First-principles data

Within r2SCAN meta-GGA, migration of the Au interstitial in zinc-blende GaP (path: the lowest for long-range travel, charge +1) (remark: a rival form or path lies close; not checked against measurements) is found to have a migration barrier at a hydrostatic volume change of -1.5% of 0.504 eV, a migration barrier at a hydrostatic volume change of +1.5% of 0.515 eV, a migration barrier at -2% biaxial strain in the (001) plane in the most favourable orientation of 0.530 eV, a migration barrier at +2% biaxial strain in the (001) plane in the most favourable orientation of 0.526 eV, a migration barrier at -1% strain under uniaxial stress along [110] in the most favourable orientation of 0.493 eV and a migration barrier at +1% strain under uniaxial stress along [110] in the most favourable orientation of 0.492 eV.